Calculated properties

PBEsol ΔSCF on r²SCAN+rVV10 geometries run on bare Ta(110), surface Ta atom (bonded to 10 Ta, and to C and F of the adsorbate; 0.1 Å above the adsorbate-free surface's top heavy atom; one of 3 alike) beside reacted hexafluorobutadiene (split into 4 × F (on Ta) and C4F2 (on Ta)), coverage 0.81 per nm² (remark: its lab check passed, but had no case like this; other products may be lower) finished: E_B(Ta 4f7/2) (E_F = 0, calibrated to one experimental line) = 22.24 eV, tantalum 4f7/2 core-electron binding energy shift (ΔCEBE) from the same level in the substrate = 0.68 eV
RPBE ΔSCF on r²SCAN+rVV10 geometries run on adsorbate-free cubic-phase TaN(100) with structural distortion, surface Ta atom (bonded to 5 N, and to C of the adsorbate; 0.6 Å below the adsorbate-free surface's top heavy atom; one of 2 alike) beside intact adsorbed CoCp2, θ = 0.65 nm⁻² (remark: its lab check passed, but had no case like this; the thin slab distorts; the surface is metastable, as it has a lower form; partly dissociated, with a bond stretched by over 18%; the slab is probably too thin, so it may be 0.4 eV off; its calibration, in a metal, may not carry over) finished: E_B(Ta 4f7/2) (E_F = 0, calibrated to one experimental line) = 23.67 eV